MACE-MPA-0+D3(BJ) (machine-learned potential) run on arsenic sulfoiodide in C2/m, #12 finished: frequency of the lowest Γ-point optical mode (negative values denote imaginary frequencies) = -44.64 cm^-1